We ran HISS on oxygen vacancy in amorphous indium–tin–zinc oxide (In:Sn:Zn atomic ratio 1:1:1) (averaged over sites) (remark: a learned potential made the glass; not checked against measurements) and found that its lowest vacancy hopping barrier for a single hop in the +2 charge state is 0.67 eV.
We ran r²SCAN on diffusion of interstitial niobium in molybdenum phosphide (P-6m2) and found that its net Bader charge of the Nb atom in the transition state is 0.81 e, its Nb magnetic moment at the saddle point is 0 μ_B, its saddle-point relaxation volume is 26.3 Å3, its shortest Nb-P interatomic distance at the saddle point is 2.23 angstrom and its shortest Nb-Mo interatomic distance at the saddle point is 2.39 angstrom.
We ran HSE06 ΔSCF on r2SCAN geometries on an O atom (of a hydroxyl; neighbours Zn at 1.97 Å (which has 4 O), Zn at 2.01 Å (4 O), Zn at 2.06 Å (4 O); H at 1.006 Å; 1.01 Å from the defect) at interstitial H (charge +1; as a hydroxyl; nearest metals Zn at 2.2 Å, Zn at 2.3 Å, Zn at 2.4 Å, Zn at 2.5 Å and Zn at 2.6 Å) in a-In-Zn-O (cation ratio In:Zn = 1:5) (remark: a learned potential made the glass; without the cell's charged background, about 0.2 eV higher per unit of positive charge) and found that its oxygen 1s core-level binding energy minus its mean value in the film without defects is 1.72 eV.
When Se on O's site in monoclinic HfO2 (P21/c) (charge -1, spin 1/2, on the O site with 3 Hf at a mean 2.08 Å, about C1 symmetry, nucleus: Hf with 7 O at 2.04 to 2.26 Å, 6.71 Å from the atom with the most spin) is calculated with PBEsol on HSE06 geometries, the Voronoi spin population of the atom is 0.005 electrons.